{"compound": "Al4Ga2N5As", "space_group": "P3m1, no. 156", "method": "r2SCAN+rVV10", "density of states within about 0.4 eV of the Fermi energy [states/eV per atom]": 0.151}
{"compound": "Sn3TiS5Te3", "space_group": "P3m1, no. 156", "method": "HSE06+D3(BJ)", "density of states within about 0.4 eV of the Fermi energy [states/eV per atom]": 0.174}
{"compound": "Ga3In3PSb5", "space_group": "Pmm2, no. 25", "system": "(001) biaxial strain, ε = -1.2%", "method": "PBEsol", "density of states within about 0.4 eV of the Fermi energy [states/eV per atom]": 0.400, "mean biaxial stress (tension positive) [GPa]": -1.683}
{"compound": "V8N", "space_group": "P4_2/mnm, no. 136", "method": "PBEsol+SOC", "density of states within about 0.4 eV of the Fermi energy [states/eV per atom]": 1.029}
{"compound": "In6CoMn5", "space_group": "Immm, no. 71", "method": "PBEsol", "density of states within about 0.4 eV of the Fermi energy [states/eV per atom]": 0.952, "near-EF spin polarization [%]": -35.38, "highest spin moment of any atom [μB]": 2.917}
{"compound": "Mn2LaSi2C", "space_group": "P4/mmm, no. 123", "system": "(100)-layered antiferromagnetic order", "method": "TM", "density of states within about 0.4 eV of the Fermi energy [states/eV per atom]": 0.699, "highest spin moment of any atom [μB]": 0.001}
{"compound": "NbTe2 (niobium(IV) telluride)", "space_group": "P-6m2, no. 187", "system": "under uniaxial strain of -3% in the [1-100] direction", "method": "r2SCAN+D3(BJ)", "density of states within about 0.4 eV of the Fermi energy [states/eV per atom]": 0.745, "total energy per atom referenced to zero strain [meV atom⁻¹]": 6.783, "longitudinal stress in uniaxial tension (+) or compression (−) [GPa]": -2.860}
{"compound": "GaW3C2", "space_group": "P6_3/mmc, no. 194", "method": "r2SCAN-L", "density of states within about 0.4 eV of the Fermi energy [states/eV per atom]": 0.617}